r2SCAN+rVV10 gives a slab model of the monoclinic ZrO₂ (001) surface (P21/c, free-standing, 6 cation layers) (2 NH₃ adsorbed on each surface per 27 Å² cell) (remark: not checked against measurements; sensitive to the arrangement of H; the k-mesh can miss a band edge) an average ionization potential of the two surfaces of 4.46 eV.

HSE06 on r2SCAN+rVV10 geometries gives a slab model of the monoclinic Hf₀.₅Zr₀.₅O₂ (010) surface (P21/c, free-standing, 6 cation layers) (Hf and Zr planes interleaved one by one, +3% applied biaxial strain, both faces bare) (remark: this method missed its lab check; the k-mesh can miss a band edge) a bulk-based ionization potential (IP) of the surface with higher E_vac of 8.97 eV and an ionisation energy from the bulk band edge (face with the lower vacuum level) of 8.87 eV.

one-shot HSE06 on r2SCAN+rVV10 orbitals and geometries predicts that a freestanding (001)-oriented antipolar Pbca HfO₂ thin film with a thickness of 6 cation layers (orientation given for a 10.0 × 5.2 × 5.0 Å bulk cell, each surface carrying 2 adsorbed HF per 52 Å²) (remark: this method missed its lab check; sensitive to the arrangement of H; the k-mesh can miss a band edge) has an ionisation energy I from bulk Ev (mean of top and bottom faces) of 9.12 eV.